Simulation summary

formula & symmetry & functional & result \\
\hline
Pb$_2$NpO$_5$ & Immm, No. 71 & r2SCAN shifted to the HSE06 gap & index of refraction for a-polarized light (589 nm) 2.39; refractive index along the b axis at 589 nm 2.38; refractive index along the c axis at 589 nm 2.53 \\
C$_{18}$H$_8$CuF$_4$N$_2$O$_4$ & P$\bar{1}$, No. 2 & r2SCAN+rVV10 shifted to the HSE06 gap & refractive index at 589 nm in a direction 50° from the a axis 1.59; refractive index n at 35° from [010] (λ = 589 nm) 1.90; refractive index at 589 nm nearly normal to the ab plane 1.93 \\
Na$_2$EuSiO$_4$ & I$\bar{4}$2m, No. 121 & r2SCAN shifted to the HSE06 gap & RI at 589 nm (polarization ⊥ c) 1.69; refractive index along the c axis at 589 nm 1.72 \\
Tl3La2NdSe6 & C2/m & r2SCAN+rVV10 shifted to the HSE06 gap & index of refraction for a-polarized light (589 nm) 2.89; refractive index along the b axis at 589 nm 2.89; refractive index n for 589 nm light polarised normal to (001) 2.91 \\
C$_3$H$_5$ClN$_2$O & P2$_1$/c, No. 14 & r2SCAN+rVV10 shifted to the HSE06 gap & refractive index at 589 nm in a direction 34° from the a axis 1.62; refractive index along the b axis at 589 nm 1.75; RI at 589 nm (16° from the c axis) 1.80 \\
K$_2$LiGaBi$_2$ & Ibam, No. 72 & r2SCAN+rVV10 shifted to the HSE06 gap & index of refraction for a-polarized light (589 nm) 3.69; refractive index along the b axis at 589 nm 3.56; refractive index along the c axis at 589 nm 4.46 \\
NaTlNpBr$_6$ & P$\bar{3}$1c, No. 163 & r2SCAN+rVV10 shifted to the HSE06 gap & RI at 589 nm (polarization ⊥ c) 2.03; refractive index along the c axis at 589 nm 2.04 \\
Ba11Nb6S28 & P1 & r2SCAN+rVV10 shifted to the HSE06 gap & RI at 589 nm (22° from the c axis) 3.29; refractive index at 589 nm in a direction 44° from the a axis 3.43; refractive index n at 28° from [010] (λ = 589 nm) 3.43 \\
Gd$_3$NiAlS$_7$ & P6$_3$, No. 173 & r2SCAN shifted to the HSE06 gap & RI at 589 nm (polarization ⊥ c) 2.59; refractive index along the c axis at 589 nm 2.64 \\
Rb$_3$Tl$_3$PbCl$_8$ & R$\bar{3}$m, No. 166 & r2SCAN shifted to the HSE06 gap + spin-orbit coupling & RI at 589 nm (polarization ⊥ c) 1.86; refractive index along the c axis at 589 nm 1.84 \\
K$_4$U$_3$TiN$_8$ & C2, No. 5 & r2SCAN shifted to the HSE06 gap & refractive index n for 589 nm light polarised normal to (001) 2.15; refractive index along the b axis at 589 nm 2.65; index of refraction for a-polarized light (589 nm) 2.80 \\
Sm$_3$Ti$_3$O$_8$Se$_2$ & P2$_1$/m, No. 11 & r2SCAN+U shifted to the HSE06 gap & RI at 589 nm (24° from the c axis) 2.36; refractive index along the b axis at 589 nm 2.45; refractive index at 589 nm in a direction 46° from the a axis 2.68 \\
YZr3F15 & C2/c & r2SCAN shifted to the HSE06 gap & RI at 589 nm (30° from the c axis) 1.55; refractive index along the b axis at 589 nm 1.56; refractive index at 589 nm in a direction 46° from the a axis 1.57 \\
GeOCl$_2$ & Pnna, No. 52 & r2SCAN+rVV10 shifted to the HSE06 gap & index of refraction for a-polarized light (589 nm) 1.69; refractive index along the b axis at 589 nm 1.64; refractive index along the c axis at 589 nm 1.66 \\
Sr$_3$AlP$_3$ & Cmce, No. 64 & r2SCAN+rVV10 shifted to the HSE06 gap & index of refraction for a-polarized light (589 nm) 3.30; refractive index along the b axis at 589 nm 3.07; refractive index along the c axis at 589 nm 3.19 \\
Ca3Al2N4 & P21/c & r2SCAN shifted to the HSE06 gap & refractive index along the c axis at 589 nm 2.27; index of refraction for 589 nm light polarized perpendicular to the bc-plane 2.28; refractive index along the b axis at 589 nm 2.32 \\
Cs$_2$AgICl$_6$ & I4/mmm, No. 139 & r2SCAN+rVV10 shifted to the HSE06 gap & RI at 589 nm (polarization ⊥ c) 0.06; refractive index along the c axis at 589 nm 2.47 \\
Na$_2$BaPuBr$_8$ & P2/m, No. 10 & r2SCAN+rVV10 shifted to the HSE06 gap & RI at 589 nm (32° from the c axis) 1.88; refractive index at 589 nm in a direction 34° from the a axis 2.01; refractive index along the b axis at 589 nm 2.05 \\
InUI$_6$ & R$\bar{3}$, No. 148 & r2SCAN+U shifted to the HSE06 gap & RI at 589 nm (polarization ⊥ c) 2.43; refractive index along the c axis at 589 nm 2.47 \\
EuZnIO$_6$ & P312, No. 149 & r2SCAN shifted to the HSE06 gap & RI at 589 nm (polarization ⊥ c) 2.19; refractive index along the c axis at 589 nm 2.17 \\
Ra$_3$Ir$_2$H$_{12}$ & P$\bar{3}$m1, No. 164 & r2SCAN shifted to the HSE06 gap + spin-orbit coupling & RI at 589 nm (polarization ⊥ c) 2.03; refractive index along the c axis at 589 nm 2.02 \\
ScIn(AsO$_4$)$_2$ & I$\bar{4}$m2, No. 119 & r2SCAN shifted to the HSE06 gap & RI at 589 nm (polarization ⊥ c) 1.87; refractive index along the c axis at 589 nm 1.99 \\
Cs2Be2S3 & C2/c & r2SCAN+rVV10 shifted to the HSE06 gap & RI at 589 nm (8° from the c axis) 1.87; refractive index along the b axis at 589 nm 1.93; 589 nm index of refraction with vibration direction approximately normal to (100) 1.97 \\
KRhBeH$_6$ & P312, No. 149 & r2SCAN shifted to the HSE06 gap & RI at 589 nm (polarization ⊥ c) 2.12; refractive index along the c axis at 589 nm 1.85 \\
C$_2$H$_8$N$_8$O$_6$ & P$\bar{1}$, No. 2 & r2SCAN+rVV10 shifted to the HSE06 gap & refractive index at 589 nm in a direction 40° from the a axis 1.51; refractive index at 589 nm in a direction 54° from the a axis 2.02; RI at 589 nm (26° from the c axis) 2.43 \\
Bi$_2$CdZrO$_6$ & R3, No. 146 & r2SCAN shifted to the HSE06 gap + spin-orbit coupling & RI at 589 nm (polarization ⊥ c) 2.46; refractive index along the c axis at 589 nm 2.35 \\
BaBAsS$_4$ & Pnma, No. 62 & r2SCAN+rVV10 shifted to the HSE06 gap & index of refraction for a-polarized light (589 nm) 2.22; refractive index along the b axis at 589 nm 2.66; refractive index along the c axis at 589 nm 2.45 \\
BiPdSbO6 & P312 & r2SCAN shifted to the HSE06 gap & RI at 589 nm (polarization ⊥ c) 2.81; refractive index along the c axis at 589 nm 2.75 \\
Mn2TiS6 & C2/m & r2SCAN+rVV10 shifted to the HSE06 gap & RI at 589 nm (31° from the c axis) 3.56; refractive index along the b axis at 589 nm 3.87; refractive index at 589 nm in a direction 48° from the a axis 4.51 \\
CeCmBr6 & Amm2 & r2SCAN+rVV10 shifted to the HSE06 gap & index of refraction for a-polarized light (589 nm) 1.95; refractive index along the b axis at 589 nm 1.98; refractive index along the c axis at 589 nm 1.89 \\
LiSbS2 & C2/c & r2SCAN shifted to the HSE06 gap & RI at 589 nm (13° from the c axis) 3.50; refractive index along the b axis at 589 nm 3.58; refractive index at 589 nm in a direction 49° from the a axis 3.71 \\
BaCuSi$_2$P$_3$ & P2$_1$/m, No. 11 & r2SCAN shifted to the HSE06 gap & refractive index n for 589 nm light polarised normal to (001) 3.15; index of refraction for a-polarized light (589 nm) 3.60; refractive index along the b axis at 589 nm 3.77 \\